## a stack of MoS2, WS2 and WS2 (bottom to top) in AbA BaB AcA stacking, sites lettered from the bottom, anions in capitals, strained to a common lattice
r2SCAN+rVV10 results
remark: not checked against measurements
contribution of layer 2 from the bottom to the conduction band minimum: 0.00 %
contribution of layer 3 from the bottom to the conduction band minimum: 0.00 %